First-principles data

Calculations on Pd2TeO6 (space group P42/mnm) with r2SCAN meta-GGA yield a N(EF) of 0.16 per eV per atom.